[r2SCAN meta-GGA] SnAg2Te2S (space group Cc): heat of formation = -0.20 eV atom⁻¹
[an optimally tuned hybrid (PBE-based, with a spin-orbit correction)] Al2GeTe (space group I-42d): calculated band gap indirectness (E_dir − E_g) from the optimally tuned hybrid = 0.00 eV
[r2SCAN meta-GGA] PtSi64 (platinum silicide) (space group R-3m): equilibrium crystal shape (ECS) elongation = 1.054, flatness of the Wulff construction = 1, average surface energy of the equilibrium crystal shape = 1.47 J m-2, formation energy ΔE_f for a 5 nm crystallite = 0.247 eV atom⁻¹, Wulff crystal sphericity = 0.96
[r2SCAN meta-GGA] CuAg2PS4 (space group Pmn21): volume = 19.9 Å³ per atom
[r2SCAN meta-GGA] SmPtSn intermetallic (space group Pnma): D_calc = 11.35 g/cm^3, E_hull (compound itself excluded from the hull) = 10 meV/atom, density of states at the Fermi level = 0.48 per eV per atom
[r2SCAN meta-GGA] TiIr4 intermetallic (space group C2/m), no spin: heat of formation = -0.47 eV atom⁻¹
[r²SCAN+rVV10] ordered AcTe0.5Se0.5 (10-14) (space group R-3m): specific surface energy = 0.64 J m-2
[DFT (PBEsol)] Ti3Cu4 intermetallic (space group I4/mmm): modulus of rigidity (G) = 68 GPa, Young's modulus (Y) = 177 GPa